{"compound": "ferroelectric Pca2_1 ZrO2(001) film sandwiched between Mo(110) electrodes under short-circuit conditions", "system": "8 cation planes thick, bcc Mo strained to fit the film, abrupt single-domain model, polarization counted from cubic fluorite, with 1/2 F added for each outermost cation at its top interface", "method": "LDA on r2SCAN+rVV10 geometries", "remark": "not checked against measurements", "difference between the polarities in the two interfaces' mean electron barrier (polarized up minus down) [eV]": 0.05, "energy difference between the polarities (polarized up minus down) [J/m²]": -0.10}
{"compound": "Al_Ga defect near the interface between amorphous Al2O3 and the amorphous InGaZnO4 beneath it", "system": "0.3 Å from interface 2 in a-InGaZnO4, coordinated by 5 O", "method": "TASK", "remark": "one site in one model; a metastable level in HSE06; the glass itself may hold the carrier; involves a charge at which the stack's own anions bond to each other; not converged with the cell's size; the same calculation in HSE06 missed its lab check", "transition level above valence band of amorphous InGaZnO4 (+2/+1) [eV]": 0.06}